When Zn_Ge in rutile GeO₂ (charge -2, atom: O with 2 Ge at 1.81 Å and 1 Zn at 2.00 Å, 2.0 Å from the defect) is calculated with HSE06 ΔSCF on r2SCAN geometries (remark: such values missed their lab check), the O 1s core-level binding energy shift from the defect-free crystal is -1.57 eV.
We ran HSE06 ΔSCF on an O atom (bonded to 3 Si at 1.82 to 1.86 Å; 4.2 Å from the defect's centre; 1.0 Å into the amorphous SiO2 from the interface at the Si face (0001) of 4H-SiC) at an O vacancy (charge +2; 3.0 Å into the amorphous SiO2 from the interface at the Si face (0001) of 4H-SiC) in a stack of nitrided SiO₂ layer on the basal faces of 4H-SiC (remark: atoms' shifts narrowly missed their lab check; one small model of the interface; not converged with the cell's size) and found that its ΔEB(O 1s) relative to the same atom in the defect-free system is 2.67 eV.
When an O atom (bonded to C, and to Si of the surface) of intact adsorbed tBuCOOH on dried amorphous SiO2, with strained, exposed Si and 1.4 free OH per nm² (coverage 0.69 per nm²) is calculated with r2SCAN ΔSCF on r2SCAN+rVV10 geometries (remark: not checked against measurements; one small patch, and a learned potential made the glass; the surface is metastable, as it has a lower form; at best metastable, as a reacted form is lower), the core-level O 1s binding-energy shift (relative to O bonded to C in gaseous tBuCOOH) is 1.90 eV, the initial-state part of the O 1s shift (relative to O bonded to C in gaseous tBuCOOH) is 2.90 eV and the final-state (screening) part of the O 1s shift (relative to O bonded to C in gaseous tBuCOOH) is -1.00 eV.
When an O atom (bonded to H and C, and to Hf of the surface) of intact adsorbed CF3COOH on a-HfO₂ with OH coverage of 6.7 nm⁻² (surface coverage 0.84 nm⁻²) is calculated with PBEsol ΔSCF on r2SCAN+rVV10 geometries (remark: not checked against measurements; one small patch, and a learned potential made the glass; at best metastable, as a reacted form is lower; a bond of the surface opens), the BE(O 1s) − BE(O 1s of O bonded to H and C in gaseous CF₃COOH) is -3.74 eV.
We ran PBEsol ΔSCF on r2SCAN geometries on Al_Ti in rutile (TiO₂) (charge -1, atom: O with 1 Al at 1.91 Å and 2 Ti at 1.92 to 1.94 Å, 1.9 Å from the defect) (remark: such values missed their lab check) and found that its O 1s core-level binding energy shift from the defect-free crystal is 0.00 eV.
When an O atom (bonded to 1 Si at 1.65 Å and 2 Hf at 2.09 to 2.12 Å; 2.4 Å from the defect's centre; 0.2 Å into the monoclinic HfO2 from the interface) at an O vacancy (charge 0; 2.6 Å into the monoclinic HfO2 from the interface) in a stack of monoclinic HfO₂(001) film on an amorphous SiO₂ substrate is calculated with HSE06 ΔSCF (remark: atoms' shifts narrowly missed their lab check; one small model of the interface), the ΔBE of O 1s (reference: mean line inside monoclinic HfO₂, defect absent) is 0.51 eV.
We ran LAK ΔSCF on r2SCAN geometries on an O atom (neighbours Ga at 1.88 Å (which has 4 O), Ga at 1.89 Å (3 O), Ga at 1.92 Å (4 O); 3.01 Å from the defect) at an O vacancy (charge 0; the missing O was bonded to 1 In and 2 Ga; nearest metals Ga at 1.7 Å, In at 1.9 Å, Ga at 2.4 Å, In at 3.3 Å and Ga at 3.4 Å) in amorphous InGaZnO4 (cooled at 3 K/ps) (remark: not checked against measurements; a learned potential made the glass) and found that its ΔEB(O 1s) with respect to the pristine-film O average is 0.06 eV.
When an O atom (bonded to 2 Si at 1.65 to 1.66 Å with an angle of 141°; 2.1 Å from the defect's centre; 0.1 Å into the Si from the Si/SiO2 interface at the channel's upper face) at a Si dangling bond (backed by two Si and one O) with added F (charge 0; 0.2 Å into the Si from the Si/SiO2 interface at the channel's upper face) in a stack of HfO₂ on Si(001) with an interfacial SiO₂ layer is calculated with PBEsol ΔSCF on HSE06 geometries (remark: atoms' shifts narrowly missed their lab check; one small model of the interface; includes this model's interface dipole), the ΔEB(O 1s) relative to the average inside the defect-free amorphous SiO₂ on the upper channel surface is -0.83 eV, the initial-state part of the O 1s shift (relative to the mean line inside the amorphous SiO2 on the channel's upper face without the defect) is 0.22 eV and the final-state (screening) part of the O 1s shift (relative to the mean line inside the amorphous SiO2 on the channel's upper face without the defect) is -1.05 eV.
When an O atom (neighbours In at 2.05 Å (which has 4 O), In at 2.07 Å (5 O), In at 2.11 Å (5 O); 2.75 Å from the defect) at an O vacancy (charge 0; the missing O was bonded to 3 In; nearest metals In at 1.9 Å, In at 2.5 Å, In at 2.5 Å, In at 3.1 Å and In at 3.3 Å) in amorphous In-Zn oxide (In:Zn = 5:1) is calculated with r2SCAN ΔSCF (remark: not checked against measurements; a learned potential made the glass; it may ionize in a larger cell), the ΔEB(O 1s) with respect to the pristine-film O average is -0.35 eV.
We ran LAK ΔSCF on r2SCAN geometries on an O atom (neighbours Ga at 1.94 Å (which has 6 O), In at 2.06 Å (6 O), In at 2.12 Å (6 O)) in a-In-Ga-O (cation ratio In:Ga = 3:1) (defect-free, melt-quenched sample 4) (remark: not checked against measurements; a learned potential made the glass) and found that its ΔEB(O 1s) with respect to the pristine-film O average is -0.40 eV.
When an O atom (bonded to 3 Rh of the surface) of reacted RuO4 (split into O3Ru (on Rh) and O (on Rh)) on adsorbate-free Rh(111) (surface coverage 1.01 nm⁻²) is calculated with r2SCAN ΔSCF on r2SCAN+rVV10 geometries (remark: not checked against measurements; other products may be lower), the O 1s binding energy shift relative to O bonded to Ru in gas-phase RuO₄ (work function of the adsorbate-free surface added) is -4.35 eV, the O 1s initial-state shift vs. Ru-bound O in RuO₄(g), adsorbate-free surface work function added is -0.70 eV and the O 1s BE shift due to final-state effects, referenced to O bound to Ru in RuO₄ vapor (WF of the adsorbate-free surface added to the BE) is -3.65 eV.
When an O atom (bonded to 2 Si at 1.61 to 1.64 Å with an angle of 152°; 2.0 Å from the defect's centre; 5.5 Å into the amorphous SiO2 from the interface) at a Si dangling bond (backed by three O) with added F (charge 0; 5.6 Å into the amorphous SiO2 from the interface) in a stack of nitrided SiO₂/Si(001) is calculated with r2SCAN ΔSCF on HSE06 geometries (remark: atoms' shifts narrowly missed their lab check; one small model of the interface), the O 1s core-level shift with respect to the mean binding energy in the interior of a-SiO₂ without the defect is 0.32 eV.